First-principles data

## O-site N near the a-HfO2/a-InGaZn4O7 interface, 0.8 Å into the amorphous InGaZn4O7 from interface 2, at a site bonded to 1 Hf + 1 In + 2 Zn
r²SCAN results
remark: one site in one model; a metastable level in HSE06; the glass itself may hold the carrier; includes a wider rearrangement of the stack; not converged with the cell's size; the same calculation in HSE06 missed its lab check
transition level above valence band of amorphous InGaZn4O7 (+3/+2): 1.07 eV